SiHCl₂* on NbSi₂(101̄2) (Si-terminated) with 11.7 F per nm² pre-adsorbed, 1.53 nm² cell by RPBE//rev-vdW-DF2 (remark: the same calculation in rev-vdW-DF2 missed its lab check on clean surfaces; the surface itself rearranges; the layer has a lower arrangement that the search missed; may include a further rebuilding of the surface) -> formation energy (against HCl(g), SiH4(g) and H2(g)) -1.39 eV
cubic gallium(III) antimonide, antisite Sb on the Ga sublattice (SbGa), net spin 1 μB at charge +1 and 0 μB at charge 0 by HSE06 (remark: such barriers missed their lab check, and real ones can be far lower) -> classical capture barrier from the configuration-coordinate curves (electron capture at charge +1) 0.01 eV, Marcus capture barrier (electron capture at charge +1) 0.01 eV, classical capture barrier from the configuration-coordinate curves (hole capture at charge 0) 1.26 eV, Marcus capture barrier (hole capture at charge 0) 1.50 eV
h-boron nitride in No. 194, antisite B on the N sublattice (BN), at the measured lattice, charge -1, spin 1/2, about C3v symmetry, nucleus: N with 3 B at 1.44 to 1.45 Å, 4.08 Å from the atom with the most spin, mean of 3 alike by r2SCAN on HSE06 geometries (remark: in a test radical the isotropic part was over 25% off the all-electron value) -> isotropic ¹⁴N hyperfine coupling a 0.49 MHz, axial ¹⁴N hyperfine coupling b (A∥ = a + 2b) 0.25 MHz
non-crystalline In–Ga–Zn oxide with [In]:[Ga]:[Zn] = 5:1:6, O atom (neighbours In at 2.09 Å (which has 6 O), In at 2.12 Å (3 O), In at 2.17 Å (6 O); 3.52 Å from the defect) at an O vacancy with one H 2.7 Å away (charge -1; as H on metal; the missing O was bonded to 2 In and 2 Zn; the metals nearest to the vacant site are In at 1.7 Å, Zn at 1.9 Å, In at 2.0 Å, Zn at 2.7 Å and Ga at 3.6 Å) by r2SCAN ΔSCF (remark: not checked against measurements; a learned potential made the glass; it may ionize in a larger cell; metals trap two of the electrons, and in HSE06 such forms are almost never as stable as charge +1; without the cell's charged background, about 0.2 eV higher per unit of positive charge) -> core-level O 1s binding-energy shift (relative to its element's mean in the defect-free film) -1.13 eV